Calculated properties

- La4GaTeSe2 [#10]: r²SCAN+rVV10 electrons per atom (filled shells, Se 4p) 4.5, band centre from the Fermi level (filled shells, Se 4p) -4.15 eV
- Sr2Pd4AgIn3 [P-4m2]: r2SCAN mean Bader charge (Sr) 1.44 e, mean Bader charge (Pd) -0.84 e, mean Bader charge (Ag) -0.25 e, mean Bader charge (In) 0.24 e
- Y2GeSe4 [#227]: r²SCAN+rVV10 mean Bader basin volume (Y) 15.2 Å³, mean Bader basin volume (Ge) 23.2 Å³, mean Bader basin volume (Se) 36.9 Å³
- LaPd2F8 [#12]: r²SCAN shifted to the HSE06 gap refractive index at 589 nm (nearly perpendicular to the bc plane) 1.80, refractive index at 589 nm (along b) 1.82, refractive index at 589 nm (at 7° from c) 2.16
- C22H24N2NiO8 [#2]: r²SCAN+rVV10 shifted to the HSE06 gap refractive index at 589 nm (at 25° from b) 1.60, refractive index at 589 nm (at 33° from a) 1.87, refractive index at 589 nm (at 43° from c) 2.35
- Mn3Sn [#223]: r2SCAN permittivity at 633 nm (ε1) -3.8, permittivity at 633 nm (ε2) 19
- AgCu8Se6 [#148]: r2SCAN states at the Fermi level per eV per atom of its element (Ag 4d) 0.36, states at the Fermi level per eV per atom of its element (Cu 3d) 0.42, states at the Fermi level per eV per atom of its element (Se 4p) 0.91
- Na2NiZr(P2O7)2 [#1]: r²SCAN+U energy above hull 23 meV/atom, density 3.42 g/cm³
- Ti2Rh3Zn2 [#12]: r2SCAN wavelength (dip in reflectance) 560 nm, reflectance (dip in reflectance) 49 %
- Ru5Al6Ge [#71]: r2SCAN interband ε2 (0.5 eV) 23, interband ε2 (0.75 eV) 26, interband ε2 (1 eV) 25, interband ε2 (1.25 eV) 27, interband ε2 (1.5 eV) 26, interband ε2 (2 eV) 22
- YZrPd2 [#38]: r2SCAN volume 20.5 Å³ per atom
- Cs2KIn3F12 [#166]: r2SCAN density 4.20 g/cm³
- Sr2Pd4In3Ge [P-4m2]: r2SCAN density 7.46 g/cm³
- TcPO5 [#15]: r²SCAN shifted to the HSE06 gap calculated onset above band gap 0.05 eV, onset of direct absorption at 10 per μm 1.30 eV, direct absorption at 589 nm 15 per μm, efficiency of an ideal solar cell 0.5 μm thick by direct absorption 31.2 %
- Sr2Rh2Si [#15]: r2SCAN field gradient Vzz (Sr) -9.42 ×10²¹ V/m², field gradient's asymmetry (Sr) 0.90, quadrupole coupling size (Sr) 69.5 MHz, highest NQR line (Sr) 10.8 MHz, field gradient Vzz (Rh) -11.2 ×10²¹ V/m², field gradient's asymmetry (Rh) 0.39
- YMgNiCu [#216]: r2SCAN reflectance (450 nm) 43 %, reflectance (550 nm) 67 %, reflectance (633 nm) 63 %, reflectance (650 nm) 63 %
- BaZnInGa2 [#44]: r2SCAN states at the Fermi level 0.38 per eV per atom
- Fe10OF19 [#38]: r²SCAN+U energy above hull 11 meV/atom, density 4.29 g/cm³
- TiFeSn [#62]: r2SCAN states at the Fermi level per eV per atom of its element (Ti 3d) 0.60, states at the Fermi level per eV per atom of its element (Fe 3d) 0.40, states at the Fermi level per eV per atom of its element (Sn 5s) 0.005, states at the Fermi level per eV per atom of its element (Sn 5p) 0.10
- Mg(NO3)3 [#9]: r2SCAN states at the Fermi level per eV per atom of its element (N 2p) 0.002, states at the Fermi level per eV per atom of its element (O 2p) 0.65
- ScAgGe2 [#123]: r2SCAN (remark: metallic, and in good metals electrons carry most of the heat) bulk over shear modulus 3.84, longitudinal sound speed 4.23 km/s, transverse sound speed 1.86 km/s, mean sound speed 2.10 km/s, Debye temperature 239 K, minimum lattice thermal conductivity 0.65 W/(m K)
- VNi [#51]: r2SCAN electrons per atom (filled shells, V 3d) 4.0, band centre from the Fermi level (filled shells, V 3d) -1.94 eV, electrons per atom (filled shells, Ni 3d) 8.8, band centre from the Fermi level (filled shells, Ni 3d) -2.38 eV
- HfZr5Co6 [#71]: r2SCAN electrons per atom (filled shells, Hf 5d) 3.1, band centre from the Fermi level (filled shells, Hf 5d) -2.49 eV, electrons per atom (filled shells, Zr 4d) 3.2, band centre from the Fermi level (filled shells, Zr 4d) -2.44 eV, electrons per atom (filled shells, Co 3d) 7.7, band centre from the Fermi level (filled shells, Co 3d) -2.47 eV
- VIrAl2 [P4/mmm]: r2SCAN permittivity at 633 nm (ε1) 0.35, permittivity at 633 nm (ε2) 34
- ordered Ta0.25Nb0.75Mo2 [#71]: r2SCAN colour CIELAB (L*) 80, colour CIELAB (a*) 2, colour CIELAB (b*) -3, colour CIELAB (C*) 3
- ScZr4In [#65]: r2SCAN bulk modulus 83 GPa
- Cs3Sr2UO6 [#12]: r²SCAN+U electron mass (at 2° from a) 0.45 m_e, electron mass (along b) 0.65 m_e, electron mass (at 2° from the normal to the ab plane) 1.5 m_e
- Hf2Co2Pt2ZnAl [#115]: r2SCAN log moment slope with log volume 0.70, hydrostatic bulk modulus 178 GPa
- Al(OH)2Br·2H2O [#15]: r²SCAN+rVV10 shifted to the HSE06 gap refractive index at 589 nm (along b) 1.56, refractive index at 589 nm (at 4° from c) 1.57, refractive index at 589 nm (nearly perpendicular to the bc plane) 1.61
- Ca2FeNpO6 [#2]: r²SCAN+U site moments (Fe) 3.34 μB, site moments (Np) 1.12 μB
- ordered CoGa0.5Al0.5 [#225]: r2SCAN largest spin moment within a sphere 0.70 μB
- TaMo2Si6 [#21]: r2SCAN plasma frequency 2.65 eV, rms Fermi velocity 3.87 ×10⁵ m/s, resistivity times mean free path 28.4 ×10⁻¹⁶ Ω m², lowest plasma frequency 1.98 eV, highest plasma frequency 3.60 eV, resistivity times mean free path along best axis 15.1 ×10⁻¹⁶ Ω m²